Computed values

When Ti3GaN in Cmcm is calculated with DFT (r2SCAN), the density is 5.57 g/cm³, the energy above competing phases is -63 meV/atom, the cohesive energy is 5.50 eV/atom and the states at Fermi level is 0.56 per eV per atom. When CuMoO4 in No. 15 is calculated with r²SCAN+U, the largest atomic moment is 0.67 μB, the magnetisation is 0.12 T and the lead of parallel spins over the best other order is 1.9 meV per magnetic atom. When CsCl-type RhIn in No. 221 is calculated with DFT (r2SCAN), the magnetic moment is 0.0 μB/atom. When ilmenite-type MnGeO3 in No. 148 is calculated with hybrid DFT (HSE06), the calculated least direct gap is 3.74 eV, the density is 5.60 g/cm³ and the energy above competing phases is 9 meV/atom. Experimentally, MnGeO3 (orthopyroxene, Pbca) has a density of 4.777 g/cm³ (calculated from lattice constants, X-ray diffraction). When Ba4AgGa6AsSe10S6 in No. 6 is calculated with DFT (r2SCAN), the density is 4.45 g/cm³ and the cohesive energy is 3.83 eV/atom. We ran hybrid DFT (HSE06) on Gd2MgZrO6 in No. 146 (remark: without LO-TO splitting) and found that its highest zone-center phonon is 679 cm-1. When In2SeS in Pmn21 is calculated with DFT (r2SCAN), the electronic permittivity by r2SCAN is 9.35. We ran DFT (r2SCAN) on TlV4S8 in No. 160 and found that its calculated band gap is 0.1 eV.